Calculated properties

Compound	Symmetry	Case	Method	Computed HOMO-LUMO gap [eV]
AlNaSTe	Pmm2, #25	bismuth atom occupying a tellurium lattice site, 1 in 8	DFT-PBE	0.000
Mo3S3Se5W	P3m1, #156	neutral sulfur vacancy defect (site 3 of 3), 36-atom cell	DFT (LDA)	0.035